1. bare Ru(0001) surface, surface Ru atom (bonded to H and 9 Ru, and to C of the adsorbate; 0.2 Å above the adsorbate-free surface's top heavy atom) beside the adsorbed product of the step C5H5* → C5H4* + H* (earlier: Cp is adsorbed alone), coverage 0.99 × 10¹⁴ cm⁻²: r2SCAN on r2SCAN+rVV10 geometries (remark: the product may have lower forms) ground-state Bader charge of Ru 0.17 e, Q_Bader of Ru (final state, incl. core-hole charge) -0.14 e